Calculated properties

| Compound | Symmetry | Functional | Remark | Result |
|---|---|---|---|---|
| CuNa<sub>5</sub>O<sub>2</sub>Te | P4/mmm, No. 123 | PET-MAD-S 1.6 (machine-learned potential) | - | shear modulus (Hill average) 17.58 GPa; Young's modulus (Hill average) 44.93 GPa; elastic constant C11 68.95 GPa; elastic constant C12 7.55 GPa; elastic constant C13 20.42 GPa; elastic constant C33 69.69 GPa |
| MgBaPH | P3m1, No. 156 | PET-OMat-S (machine-learned potential) | - | shear modulus (Hill average) 26.09 GPa; Young's modulus (Hill average) 63.94 GPa; elastic constant C11 96.90 GPa; elastic constant C12 43.16 GPa; elastic constant C13 21.17 GPa; elastic constant C33 36.82 GPa |
| In<sub>4</sub>PSb<sub>3</sub> | Amm2, No. 38 | PBEsol | - | shear modulus (Hill average) 21.72 GPa; Young's modulus (Hill average) 56.41 GPa; Poisson's ratio (Hill average) 0.298; Vickers hardness (empirical estimate) 3.280 GPa; longitudinal speed of sound in a polycrystal 3.700 km/s; transverse speed of sound in a polycrystal 1.984 km/s |
| Nb2RuNiSn2 | I-42d | PBEsol | - | shear modulus (Hill average) 71.86 GPa; Young's modulus (Hill average) 188.4 GPa; elastic constant C11 269.9 GPa; elastic constant C12 116.0 GPa; elastic constant C13 113.9 GPa |
| Ge<sub>8</sub>S<sub>3</sub>Se<sub>4</sub>Te | R3m, No. 160 | PBEsol | doubtful: it relaxed to a cell whose proportions differ from the given one's by over 8% | shear modulus (Hill average) 32.16 GPa; Young's modulus (Hill average) 79.19 GPa; elastic constant C11 118.6 GPa; elastic constant C12 27.00 GPa; elastic constant C13 30.26 GPa |
| Zn<sub>4</sub>STe<sub>3</sub> | P3m1, No. 156 | PET-OMat-S (machine-learned potential) | - | shear modulus (Hill average) 21.76 GPa; Young's modulus (Hill average) 56.32 GPa; elastic constant C11 75.27 GPa; elastic constant C12 35.39 GPa; elastic constant C13 23.10 GPa; elastic constant C33 97.10 GPa |
| BiInTe<sub>2</sub> | R-3m, No. 166 | PET-MAD-S 1.6 (machine-learned potential) | - | shear modulus (Hill average) 16.30 GPa; Young's modulus (Hill average) 41.72 GPa; elastic constant C11 59.13 GPa; elastic constant C12 16.88 GPa; elastic constant C13 24.71 GPa; elastic constant C33 37.44 GPa |
| AlZn<sub>2</sub>AgSe<sub>2</sub>S<sub>2</sub> | Fmm2, No. 42 | PBEsol | - | shear modulus (Hill average) 25.45 GPa; Young's modulus (Hill average) 68.07 GPa; highest zone-centre vibration of the computed cell 411.2 cm⁻¹; energy of mixing from AgZn2AlSe4 and AgZn2AlS4 in the I-42m structure 7.622 meV/atom; Poisson's ratio (Hill average) 0.338; longitudinal speed of sound in a polycrystal 4.696 km/s |